Simulation summary

Within r2SCAN+rVV10, D022 Al3Ti is found to have a density of states N(E) averaged over approximately EF ± 0.4 eV of 0.420 states/eV per atom.